Calculated properties

RPBE predicts that B at the Σ7(321)[-111] symmetric tilt GB in fcc Rh (solute coverage of 1.23 nm⁻²) (remark: the same calculation in r2SCAN missed its lab check) has a minimum segregation energy over all sites, relative to the most stable bulk Rh site (negative if bound) of -0.93 eV.